indium phosphide, As at the In position (As_In), charge state +1, 1 unpaired electron, free-carrier scattering neglected, defect concentration 1 × 10²⁰ cm⁻³ / PBEsol (partly with r2SCAN force constants) + T-matrix and Boltzmann transport (remark: the same calculation in r2SCAN missed its lab check on dopants that give free carriers; the defect's scattering is probably a little low; leaves out scattering by the defect's spin or reorientation; from a small supercell, whose images affect the defect strongly) / reduction of the lattice thermal conductivity at 300 K 63 % / added thermal resistivity at 300 K 33 m K/kW
zinc oxide, B at the O position (B_O), charge state +3, off-site B (interstitial–vacancy-like), free-carrier scattering neglected, defect concentration 1×10²⁰ cm⁻³, directionally averaged / r2SCAN + T-matrix and Boltzmann transport (remark: this method missed its lab check on dopants that give free carriers; the defect's scattering is probably a little low) / reduction of the lattice thermal conductivity at 300 K 62 % / added thermal resistivity at 300 K 34 m K/kW
β-gallium oxide (C2/m), C at the O position (C_O), O(3-fold) site, two fourfold-coordinated Ga neighbours, -1 charge state, 1 unpaired spin(s), no phonon scattering by free carriers, 1×10^20 defects per cm³, orientation-averaged / HSE06 (partly with r2SCAN force constants) + T-matrix and Boltzmann transport (remark: the same calculation in r2SCAN missed its lab check on dopants that give free carriers; the defect's scattering is probably a little low; leaves out scattering by the defect's spin or reorientation; probably a little high, from the phonon mesh) / reduction of the lattice thermal conductivity at 300 K 5.5 % / added thermal resistivity at 300 K 3.6 m K/kW
silicon, W on a lattice site (W_Si), charge state -1, 1 unpaired electron, free-carrier scattering neglected, defect concentration 1 × 10²⁰ cm⁻³ / HSE06 (partly with r2SCAN force constants) + T-matrix and Boltzmann transport (remark: the same calculation in r2SCAN missed its lab check on dopants that give free carriers; leaves out scattering by the defect's spin or reorientation; from a small supercell, whose images affect the defect strongly; the force constants are rough) / reduction of the lattice thermal conductivity at 300 K 67 % / added thermal resistivity at 300 K 12 m K/kW
germanium, Mn on a lattice site (Mn_Ge), charge q = 0, 2S = 3, n_def = 1×10²⁰ cm⁻³ / r2SCAN + T-matrix and Boltzmann transport (remark: this method missed its lab check; leaves out scattering by the defect's spin or reorientation) / reduction of the lattice thermal conductivity at 300 K 51 % / added thermal resistivity at 300 K 17 m K/kW
aluminum nitride, Ru at the Al position (Ru_Al), q = -2, S = 3/2, n_def = 1×10²⁰ cm⁻³, without phonon–carrier scattering, orientational average / r2SCAN + T-matrix and Boltzmann transport (remark: this method missed its lab check on dopants that give free carriers; the defect's scattering is probably a little low; leaves out scattering by the defect's spin or reorientation) / reduction of the lattice thermal conductivity at 300 K 69 % / added thermal resistivity at 300 K 6.5 m K/kW
zinc blende GeSi (F4̄3m), Cr at an interstitial site (Crᵢ), ordered structure, charge state +1, 5 unpaired electrons, free-carrier scattering neglected, defect concentration 1 × 10²⁰ cm⁻³ / PBEsol (partly with r2SCAN force constants) + T-matrix and Boltzmann transport (remark: the same calculation in r2SCAN missed its lab check on dopants that give free carriers; leaves out scattering by the defect's spin or reorientation; the real, disordered material conducts heat much less well) / reduction of the lattice thermal conductivity at 300 K 50 % / added thermal resistivity at 300 K 9.2 m K/kW